Simulation summary

When the reaction Al-O + HF → Al-F + H-O of one molecule with one Al-O bond in a-HfAl₂O₅ (a single typical 1.82 Å bond between the attacked Al (bound to 5 O) and the leaving O (bound to 3 Al, angles to the bond 98° and 132°)) is calculated with r2SCAN on r2SCAN+rVV10 geometries (remark: the same calculation in r2SCAN+rVV10 missed its lab check on reaction energies; a learned potential made the glass; other bonds change too; the search is unsure in glasses with a metal; the molecule splits at another bond first; the attacked bond doesn't fully break), the E(product) − E(empty glass) − E(free molecule) is -0.17 eV.
We ran r²SCAN on F on O's site in amorphous In-Zn oxide (In:Zn = 1:3) (charge +1, as a fluoride ion, with F bonded to In at 2.17 Å, Zn at 2.18 Å, In at 2.25 Å) (remark: a learned potential made the glass) and found that its wavenumber of the highest harmonic normal mode of the defect in a frozen host is 358 cm^-1 and its Bader effective charge of that F is -0.80 e.